{"compound": "Ag4Cd2Al3(0001) surface", "space_group": "R3m, #160", "method": "r²SCAN", "surface energy [J/m²]": 0.45}
{"compound": "TiVC", "space_group": "R-3m", "system": "(0001) surface", "method": "r²SCAN", "surface energy [J/m²]": 2.11}
{"compound": "PbCdI4", "space_group": "I41/a", "system": "(121) surface", "method": "r2SCAN+rVV10", "surface energy [J/m²]": 0.23}
{"compound": "Ni4Ge3Si", "space_group": "P21/m", "system": "(011) surface, no spin", "method": "r2SCAN+rVV10", "surface energy [J/m²]": 1.87}
{"compound": "Y2IrO6(11-3) surface", "space_group": "P21/c, #14", "method": "r²SCAN", "surface energy [J/m²]": 1.01}
{"compound": "Mo4NiPt3(100) surface", "space_group": "Pmmn, #59", "method": "r²SCAN", "surface energy [J/m²]": 2.51}
{"compound": "silver antimonate(010) surface", "space_group": "Cmcm, #63", "method": "r²SCAN", "surface energy [J/m²]": 0.69}
{"compound": "CeHf2O6", "space_group": "Pbcn", "system": "(210) surface", "method": "r²SCAN", "surface energy [J/m²]": 1.34}
{"compound": "Cu2SiO3", "space_group": "Cmc21", "system": "(100) surface", "method": "r²SCAN", "surface energy [J/m²]": 0.25}
{"compound": "cadmium hafnate(0001) surface", "space_group": "R-3, #148", "method": "r²SCAN", "surface energy [J/m²]": 0.75}
{"compound": "SiSbH(10-10) surface", "space_group": "P-3m1, #164", "method": "r2SCAN+D4", "surface energy [J/m²]": 0.27}
{"compound": "CuTaO3(10-14) surface", "space_group": "R-3c, #167", "method": "r2SCAN+U+rVV10", "surface energy [J/m²]": 1.32}